{"compound": "Cl-Si(100)(2×1) with one Si-Cl bond on each dimer atom", "system": "one impact of a neutral 25 eV Cl atom, straight down the normal, aimed 1.91 Å off the Si atom sitting 1.2 Å below the top and 0.14 Å off the Si atom sitting 2.5 Å below the top, slab at 0 K", "method": "r2SCAN molecular dynamics", "remark": "the slab is thin for this impact; one trajectory, not a mean", "largest depth attained by Cl along the inward normal from the uppermost host atom (negative above it) [angstrom]": 2.58}